Task: estimate the ωB97X-D3(BJ) result for gaseous FeH2(CO)⁺ (quartet, rearranged, cation of: carbonyldihydridoiron).
Answer: d$_{min}$(Fe–H) 1.823 Å and Fe–C separation 1.947 Å